Simulation summary

| Compound | Symmetry | Method | E_form [eV/atom] |
|---|---|---|---|
| MoGeSi | Fdd2, no. 43 | GGA-PBEsol | -0.31 |
| ZrNbCN | P3m1 | GGA-PBEsol | -1.16 |